First-principles data

Compound, Symmetry, Functional, Volume [Å³/atom]
ordered Si0.5Ge0.5, Iba2, HSE06, 19.5
Al2 O1 Ti6, Fm-3m, MS1, 15.2
Cd1 Li1 Na1 O2, C2/m, HSE06, 13.0
Ca1 Cu1 Pt1 Si2, I-4m2, HSE06, 16.9